First-principles data

Ga2IrTi [Cmcm]
functional: r2SCAN
principal component of the electric field gradient at the titanium site: -4.15 ×10²¹ V/m²
(Vxx − Vyy)/Vzz at the Ti site: 0.62
Ti NQCC (absolute value): 24.8 MHz
highest-frequency Ti NQR line: 5.10 MHz
principal component of the electric field gradient at the gallium site: 3.57 ×10²¹ V/m²
(Vxx − Vyy)/Vzz at the Ga site: 0.28

Ga5Ag5Sr2 [Pmmm]
functional: r2SCAN
perceptual lightness L*: 83
colour parameter a*: -2
colour coordinate b*: 1
CIELAB chroma: 2